formula, space group, case, functional, remark, result
monoclinic NaSCN·2H2O, C2/c, electrons as charge carriers, HSE06+SOC, -, (S²σ/τ)_max at T = 300 K 4.7 ×10¹⁰ W/(m K² s); (S²σ/τ)_max at T = 600 K 11 ×10¹⁰ W/(m K² s); (S²σ/τ)_max at T = 900 K 17 ×10¹⁰ W/(m K² s)
triclinic ZnInGaSe2S2, P1, electrons as charge carriers, r²SCAN+SOC, -, (S²σ/τ)_max at T = 300 K 1.8 ×10¹⁰ W/(m K² s); (S²σ/τ)_max at T = 600 K 4.9 ×10¹⁰ W/(m K² s); (S²σ/τ)_max at T = 900 K 10 ×10¹⁰ W/(m K² s)
monoclinic Ca5Si2N6, C2/c, free holes, r²SCAN+SOC, -, (S²σ/τ)_max at T = 300 K 7.0 ×10¹⁰ W/(m K² s); (S²σ/τ)_max at T = 600 K 15 ×10¹⁰ W/(m K² s); (S²σ/τ)_max at T = 900 K 20 ×10¹⁰ W/(m K² s)
tetragonal Hf2ZrNi4Bi2Sb2, I-42m, electrons as charge carriers, r²SCAN+SOC, "The undoped crystal's own electrons and holes change the coefficient by 10 μV/K or more up to 10¹⁸ per cm³ at 600 K and up to 10¹⁹ at 900 K, and the second set's often at heavier doping and lower temperature too. Those values hang on the gap, and on giving electrons and holes the same relaxation time. HSE06 gives these bands a gap of 0.61 eV", peak thermoelectric power factor per relaxation time at 300 K for a thermopower magnitude of 100 μV/K or more 13 ×10¹⁰ W/(m K² s)
tetragonal Cu3PO4, I-42m, electrons as charge carriers, HSE06+SOC, -, (S²σ/τ)_max at T = 300 K 2.7 ×10¹⁰ W/(m K² s); (S²σ/τ)_max at T = 600 K 7.7 ×10¹⁰ W/(m K² s); (S²σ/τ)_max at T = 900 K 14 ×10¹⁰ W/(m K² s)
orthorhombic ZnGeN2, -, free holes, HSE06+SOC, -, peak thermoelectric power factor per relaxation time at 300 K for a thermopower magnitude of 100 μV/K or more 12 ×10¹⁰ W/(m K² s)
Ag2SiTe2Se, Cmc21, electrons, HSE06+SOC, -, (S²σ/τ)_max at T = 300 K 6.9 ×10¹⁰ W/(m K² s); (S²σ/τ)_max at T = 600 K 15 ×10¹⁰ W/(m K² s); (S²σ/τ)_max at T = 900 K 21 ×10¹⁰ W/(m K² s)
triclinic Bi4O7, P-1, free holes, r²SCAN+SOC, "The undoped crystal's own electrons and holes change the coefficient by 10 μV/K or more up to 10¹⁸ per cm³ at 900 K, and the second set's often at heavier doping and lower temperature too. Those values hang on the gap, and on giving electrons and holes the same relaxation time. r2SCAN usually makes a gap too narrow. HSE06 gives these bands a gap of 2.14 eV", (S²σ/τ)_max at T = 300 K 12 ×10¹⁰ W/(m K² s); (S²σ/τ)_max at T = 600 K 12 ×10¹⁰ W/(m K² s); (S²σ/τ)_max at T = 900 K 13 ×10¹⁰ W/(m K² s)